{"formula": "freestanding ZrO₂ membrane with (100) faces and 6 cation layers, derived from the polar oIII polymorph (Pca2_1)", "case": "polar axis c, 1×2 cell, bare, 1 Y for Zr and 1 interstitial H per 51 Å² cell, dopants in the second cation layer", "xc": "PBEsol on r2SCAN+rVV10 geometries", "remark": "the same calculation in r2SCAN+rVV10 missed its lab check; the doped film is only metastable; includes a move of the H to the surface; the doped film is only metastable with the dopants in the middle", "segregation energy from the film's middle (negative if favorable) [eV per Y]": -0.970}
{"formula": "a free-standing (101) film of 6 cation layers cut from anatase (I41/amd) TiO2", "case": "2×1 cell, bare, doped with 2 Y for Ti and 1 O vacancy per 39 Å² cell, dopants in the second cation layer", "xc": "r2SCAN on r2SCAN+rVV10 geometries", "remark": "the same calculation in r2SCAN+rVV10 missed its lab check", "segregation energy from the film's middle (negative if favorable) [eV per Y]": -0.201}
{"formula": "unsupported (110) slab of rutile GeO₂ (space group P42/mnm) containing 6 cation layers", "case": "Y-doped on Ge sites in a 2×1 cell, 2 Y and 1 O vacancy per 36 Å² cell, bare, dopants in the outermost cation layer", "xc": "r2SCAN on r2SCAN+rVV10 geometries", "remark": "the same calculation in r2SCAN+rVV10 missed its lab check", "segregation energy from the film's middle (negative if favorable) [eV per Y]": -1.283}
{"formula": "a free-standing (001) film of 6 cation layers cut from monoclinic (P21/c) Hf0.5Zr0.5O2", "case": "Hf and Zr in alternate planes, 2×1 cell, bare, doped with 2 Y for Hf and 1 O vacancy per 53 Å² cell, dopants in the outermost cation layer at the face with the lower vacuum level before doping", "xc": "r2SCAN+rVV10", "remark": "this method missed its lab check", "segregation energy from the film's middle (negative if favorable) [eV per Y]": -0.779}
{"formula": "a free-standing (100) film of 6 cation layers cut from polar orthorhombic (Pca21) HfO2", "case": "polar axis c, 1×2 cell, bare, doped with 1 Y for Hf and 1 interstitial H per 51 Å² cell, dopants in the second cation layer", "xc": "one-shot HSE06 on r2SCAN+rVV10 orbitals and geometries", "remark": "the same calculation in r2SCAN+rVV10 missed its lab check; includes a move of the H to the surface; the doped film is only metastable with the dopants in the middle", "segregation energy from the film's middle (negative if favorable) [eV per Y]": -1.062}